DFT results

Task: estimate the DFT (PBEsol) result for CoAg7 (I4/mmm) (remark: not the ground state).
Answer: lowest optical phonon at the zone centre (negative if imaginary) 89.51 cm⁻¹

Task: estimate the WC result for L12 Ni3Sn (+1.6% uniaxial deformation along [001]).
Answer: density of states within about 0.2 eV of the Fermi level 0.692 states/eV per atom and mean Fermi velocity 1.472 10⁵ m/s

Task: estimate the r2SCAN meta-GGA result for TiTa2Cr (P4/mmm).
Answer: density of states within about 0.2 eV of the Fermi level 1.421 states/eV per atom and mean Fermi velocity 3.451 10⁵ m/s

Task: estimate the HSE06 hybrid DFT result for Mg2PbSiPAs3 (P1).
Answer: density 4.401 g/cm³, mean distance to the nearest neighbour 2.414 Å, lattice constant a 5.950 Å, lattice constant b 5.988 Å, lattice constant c 7.076 Å and mean distance from the Si site to its 4 nearest neighbours 2.332 Å

Task: estimate the HSE06 hybrid DFT result for Zn3Al2S5Se (R3).
Answer: calculated smallest direct gap 3.481 eV

Q: What does HSE06 hybrid DFT give for V4Mo (R-3m) (pressure: 12 GPa)?
A: The volume is 12.8 Å³ per atom.

Task: estimate the SevenNet-0 (machine-learned potential) result for Fe4ZrSi3 (P4/mmm).
Answer: formation energy -0.47 eV per atom

Q: What does optPBE-vdW give for Rb2InLuS4 (P2/m) (lattice fixed to that of Rb2InScS4)?
A: The calculated band gap is 1.47 eV.